DFT results

DFT-HSE06 run on ordered GaP0.875As0.125 (space group Fmm2), Se substituting for P (site 3 of 3), 1 in every 14 substituted (remark: doubtful: it includes the strain energy of another functional's geometry) finished: substitution energy = 1.08 eV
r2SCAN+SOC run on Ba2Nb5O9 (space group P4/mmm), La substituting for Ba, 1 in every 4 substituted (remark: doubtful: it includes the strain energy of another functional's geometry) finished: substitution energy = 0.42 eV
SevenNet-0 (machine-learned potential) run on Cu3Au-type PdCu3, Hf substituting for Pd, 1 in every 8 substituted finished: substitution energy = 0.43 eV
r2SCAN-L run on Pd6Al5 (space group C2/m), Cd substituting for Pd (13-fold site), 1 in every 18 substituted (remark: doubtful: it includes the strain energy of another functional's geometry) finished: substitution energy = 1.01 eV
DFT (LDA) run on ordered Mg0.5Zn0.5O (space group P2/m), Se substituting for O (next to 4 Mg and 2 Zn), 1 in every 16 substituted (remark: doubtful: it includes the strain energy of another functional's geometry) finished: substitution energy = 6.34 eV
PET-OMat-S (machine-learned potential) run on TiIrCoAl (space group P4mm), Ni substituting for Ir, 1 in every 8 substituted finished: substitution energy = 0.83 eV
DFT-r2SCAN run on Ti3ZnN (space group P6_3/mmc), O substituting for N, 1 in every 6 substituted finished: substitution energy = -1.65 eV
N12 run on VNiSi (space group P3m1), Al substituting for Si (next to 4 Ni and 6 V), 1 in every 12 substituted (remark: doubtful: it includes the strain energy of another functional's geometry) finished: substitution energy = 0.84 eV
DFT-PBEsol run on Ti2NbIn (space group Fm-3m), Mn substituting for Ti, 1 in every 16 substituted finished: substitution energy = 0.70 eV
DFT-PBEsol run on MgP2 (space group Pna21), Se substituting for P (site 2 of 2), 1 in 16 finished: substitution energy = 0.52 eV
MS0 run on Bi3InTe6 (space group Cm), Sb substituting for Bi (site 3 of 3), 1 in every 9 substituted (remark: doubtful: it includes the strain energy of another functional's geometry) finished: substitution energy = 0.22 eV
DFT-HSE06 run on FePt2Ni (space group P4/mmm), In substituting for Fe, 1 in every 8 substituted finished: substitution energy = -0.13 eV